DFT results

* Mo (Im-3m), ordered alloy with Pd on 1 of 16 Mo sites, neutral Mo15Pd cell of symmetry Pm-3m, in tension along [100], other stresses relaxed: RPBE (remark: not checked against measurements; earlier instabilities weren't tested) theoretical tensile strength, taken at the first true-stress peak 19.9 GPa, engineering strain corresponding to the ideal tensile strength 11.2 %, solute-induced relative change in the host's ideal strength in tension -27.3 %
* copper (Cu) (Fm-3m), periodically ordered alloy containing 1 In_Cu per 16 Cu lattice sites, charge-neutral Cu15In supercell (Im-3m) under uniaxial tensile stress along [110]: RPBE (remark: not checked against measurements; earlier instabilities weren't tested) theoretical tensile strength, taken at the first true-stress peak 3.51 GPa, engineering strain corresponding to the ideal tensile strength 6.2 %, solute-induced relative change in the host's ideal strength in tension -20.9 %
* VSi2 (P6222), C40 structure, in tension along [10-10], other stresses relaxed: DFT-r2SCAN (remark: this method missed its lab check) theoretical tensile strength, taken at the first true-stress peak 26.7 GPa, theoretical strength as a fraction of the modulus of elasticity E 0.070
* tungsten monocarbide (WC) (P-6m2), structure type WC, [2-1-10] tensile test at a constant 8 GPa confining pressure, otherwise relaxed, stress and strain zeroed after hydrostatic loading: RPBE (remark: not checked against measurements) theoretical tensile strength, taken at the first true-stress peak 65.3 GPa, engineering strain corresponding to the ideal tensile strength 22.5 %